| Formula | Symmetry | Method | S-wave velocity of the polycrystalline material [km/s] | Θ_D (elastic) [K] |
|---|---|---|---|---|
| NiCo3Rh | Imm2 | MACE-MPA-0 (machine-learned potential) | 3.319 | 484.1 |
| ScZr2N3 | Immm | PET-OMat-S (machine-learned potential) | 4.897 | 706.6 |
| ordered Mg0.5Zn0.5F2 | I4_1md | PBEsol | 3.232 | 480.2 |
| Zn2Cd3S3TeSe | P1 | Stillinger-Weber (force field) | 2.522 | 286.8 |
| Nb2Ta4AsPC4 | Cm | PET-OMAD-S (machine-learned potential) | 2.619 | 363.9 |
| FeSc5HfSb2 | Amm2 | MACE-MPA-0 (machine-learned potential) | 2.633 | 312.9 |
| AgCo3 | Pm-3m | MACE-MPA-0 (machine-learned potential) | 2.801 | 400.4 |
| LiPSe2 | Cc | PBE | 1.914 | 224.9 |
| Ni2CoAl6 | P-31m | PET-OMat-S (machine-learned potential) | 3.098 | 431.8 |
| Cd3HgSTeSe2 | Cm | Stillinger-Weber (force field) | 2.057 | 223.6 |
| GaAl7SrBa | Cm | MACE-MPA-0 (machine-learned potential) | 2.861 | 334.7 |
| Bi4Pt4ScY3 | P-43m | PET-OMat-S (machine-learned potential) | 1.981 | 225.2 |
| Sc2AsPO8 | I-4m2 | SevenNet-l3i5 (machine-learned potential) | 4.181 | 617.1 |
| CrV2Cs3F12 | Amm2 | PET-OMat-S (machine-learned potential) | 2.007 | 249.9 |
| In2BN3 | Cmc21 | PET-MAD-S 1.6 (machine-learned potential) | 3.764 | 557.0 |
| SnMg3Si2N6 | P31m | PET-OMat-S+D3(BJ) (machine-learned potential) | 4.355 | 636.6 |
| Al2Ga2AsP3 | Fmm2 | SevenNet-l3i5 (machine-learned potential) | 3.281 | 392.2 |
| CoMnVTi | P4mm | PBE | 3.380 | 485.4 |
| Cd12Se9TeS2 | Cm | Stillinger-Weber (force field) | 2.364 | 258.4 |
| AlIn5P6 | Pm | PET-OMat-S (machine-learned potential) | 2.778 | 313.3 |
| TiZrHfGeO8 | P2 | SevenNet-0 (machine-learned potential) | 2.643 | 379.3 |
| SnMn6YGe5 | P-6m2 | MACE-MPA-0 (machine-learned potential) | 3.210 | 425.3 |
| Ag8NaK3S6 | Cm | PET-OMAD-S (machine-learned potential) | 1.364 | 164.7 |
| ordered In0.6Al0.4P | Imm2 | GFN1-xTB (tight binding) | 2.807 | 323.4 |
| GaInCdS4 | Ama2 | PET-MAD-S 1.6 (machine-learned potential) | 2.113 | 240.7 |
| Cs2TeBr3Cl3 | Fmm2 | PET-OMAD-S (machine-learned potential) | 1.180 | 120.9 |
| VTi2ZrHfN5 | Imm2 | SevenNet-l3i5 (machine-learned potential) | 3.830 | 582.7 |
| Cu2Zn3Ca | Cmmm | MACE-MPA-0 (machine-learned potential) | 2.381 | 308.3 |
| AlGa3Sb3Bi | Pmm2 | PBEsol | 2.145 | 230.1 |
| ZrHfSi2S2 | Imma | PET-MAD-S 1.6+D3(BJ) (machine-learned potential) | 3.704 | 478.9 |
| Ca4Te3Se | Pm-3m | PET-MAD-S 1.6 (machine-learned potential) | 2.603 | 273.0 |
| VNb3Ta2N6 | P3 | MACE-MPA-0 (machine-learned potential) | 2.919 | 438.2 |